## V<sub>3</sub>CrSe<sub>8</sub> (R-3m, #166)
r2SCAN+rVV10 results
E<sub>f</sub>: -0.78 eV atom⁻¹

## ordered In<sub>0.75</sub>Ga<sub>0.25</sub>Sb (C2, #5), Se atom occupying a Sb lattice site (SeSb) (site 1 of 2), sublattice concentration 1/12
HSE results
average DOS within approximately ±0.4 eV of the Fermi level: 0.350 states/eV per atom